First-principles data

NaAgGa2S4 (I-4, no. 82), neutral Ga vacancy (V_{Ga}) (site 2 of 2), 32-atom cell, μi = μi(pure element) by HSE06 (remark: doubtful: it includes the strain energy of another functional's geometry) => defect formation energy 6.25 eV
Ba2UMnO6 (Fm-3m) by SOGGA => largest atomic spin magnetic moment 4.117 μB
TiPtGe2 (Pmc2_1, no. 26), (0 1 0) surface, 6.4 Å thick film by PBEsol => specific surface energy 1.53 J m⁻²
SrIrSi (P4/nmm, no. 129) by PBEsol => ΔHf -0.76 eV/atom